Calculated properties

With r2SCAN, we obtain for orthorhombic zinc silicon nitride a calculated direct gap E_g^dir of 4.15 eV.
With HSE06, we obtain for Sr3Al2N4 [Pnna] a calculated direct gap E_g^dir of 3.08 eV.
With HSE06, we obtain for Ga2SiTe [P-4m2] a calculated direct gap E_g^dir of 1.67 eV, a D_calc of 4.73 g/cc and an energy above the lowest-energy combination of other phases of 40 meV per atom.
Calculations on SrZrGeO5 [C2/c] with HSE06 yield a calculated direct gap E_g^dir of 5.52 eV.
Calculations on La3FeO6 [Cmc21] with r²SCAN+U yield a calculated direct gap E_g^dir of 3.64 eV.
With HSE06, we obtain for AsSe2 [P21] a calculated direct gap E_g^dir of 1.44 eV.
With HSE06, we obtain for BeAl2SiN4 [I-42m] a calculated direct gap E_g^dir of 4.69 eV, a D_calc of 3.26 g/cc and an energy above the lowest-energy combination of other phases of 53 meV per atom.
With HSE06, we obtain for TlGe3SbTe5 [R3m] a calculated direct gap E_g^dir of 0.74 eV.
Calculations on Te17Se12 [P1] with HSE06 yield a calculated direct gap E_g^dir of 1.03 eV.
With HSE06, we obtain for caesium hypophosphite (CsH2PO2) [Pnma] a calculated direct gap E_g^dir of 6.84 eV.
Calculations on Ti5O9 [P-1] with HSE06 yield a calculated direct gap E_g^dir of 1.51 eV, a D_calc of 4.30 g/cc and an energy above the lowest-energy combination of other phases of 20 meV per atom. In experiments on it, the density is 4.31 g/cm³ (triclinic, X-ray density).
With HSE06, we obtain for AgPtO2 [P2/m] a calculated direct gap E_g^dir of 1.93 eV and a calculated band gap with SOC of 1.65 eV.
With HSE06+D3, we obtain for Cu2BeGeTe4 [I-4] a calculated direct gap E_g^dir of 1.23 eV, a calculated band gap with SOC of 0.65 eV, a D_calc of 6.12 g/cc and an energy above the lowest-energy combination of other phases of -10 meV per atom.
With HSE06, we obtain for GaAl2As3 [Cc] a calculated direct gap E_g^dir of 2.35 eV.
With HSE06, we obtain for RbInTe2 [I4/mcm] a calculated direct gap E_g^dir of 2.17 eV and a calculated band gap with SOC of 1.58 eV.
With HSE06, we obtain for CaAlSiH [P3m1] a calculated direct gap E_g^dir of 1.69 eV.